Computed values

- H solute at the Σ7(321)[-111] STGB of fcc Cu, one segregated atom for every 0.96 nm² of boundary: DFT (r2SCAN) (remark: this method missed its lab check) minimum segregation energy over all sites, relative to an interstitial site in bulk Cu (negative if bound) -0.16 eV